GGA-PBEsol run on monoclinic BaCaGa2Bi2 (space group P2/m), +1.2% uniaxial deformation along [100] finished: density of states within about 0.2 eV of the Fermi energy = 0.363 states/eV per atom, energy relative to the unstrained structure = 0.458 meV per atom, σ_uniaxial (tensile > 0) = 0.445 GPa